Simulation summary

r2SCAN meta-GGA gives BaMg13 [Fm-3c] an electrons per atom (filled shells, Ba 5p) of 6.0 and a band centre from the Fermi level (filled shells, Ba 5p) of -14.26 eV.